First-principles data

Crystal & System & Method & Remark & Molecular adsorption energy (negative if bound) [eV] \\
\hline
amorphous HfO2 with 6.7 OH per nm² & GeCl4 adsorbed, 1.19 nm² cell & rev-vdW-DF2//r2SCAN+rVV10 & not checked against measurements; one patch of a glass that a learned potential made & -1.00 \\